Calculated properties

SrScPt2Zn (space group I-4m2), (100) surface, 4.2 Å film by DFT-HSE06 (remark: doubtful) => density of states within about 0.2 eV of the Fermi energy 0.693 states/eV per atom
Cr<sub>23</sub>C<sub>6</sub> (space group Fm-3m, cubic), Re substituting for Cr (Re<sub>Cr</sub>) (12-fold site), on 1 of 23 sublattice sites by DFT-r2SCAN => substitutional energy 0.29 eV
Mg2RuH4 (space group Cmcm) by rev-vdW-DF2 => calculated maximum bandgap in the neighbourhood of the Fermi energy 0.856 eV, calculated E<sub>gap</sub> (HOMO-LUMO) 0.856 eV
Mg<sub>6</sub>RhAg<sub>2</sub> (space group P-3m1, trigonal) by r²SCAN+SOC => calculated VBM–CBM gap 0.00 eV